First-principles data

PBE predicts that Na2TaSbO6 (#148) has a volume of 12.0 Å³ per atom.